Computed values

4H-carborundum, nickel at an interstitial site, 4H, charge state +1, 1 unpaired electron(s), free-carrier–phonon scattering omitted, defect density 1e20 cm⁻³ by r²SCAN + T-matrix and Boltzmann transport (remark: this method missed its lab check on dopants that give free carriers; the defect's scattering is probably a little low; leaves out scattering by the defect's spin or reorientation; rough, as its electronic state depends on the k-points) => phonon thermal conductivity normal to the c-axis at 300 K 165 W/m·K, κL ∥ c at 300 K 146 W/m·K